[DFT (PBEsol)] Sn3Au3K [Pmmn], (100) surface plane, 7.0 Å film: surface energy = 0.6 J/m²
[SevenNet-0 (machine-learned potential)] CuPt2Co2 [Imm2], (010) surface plane, 5.4 Å film: surface energy = 1.9 J/m²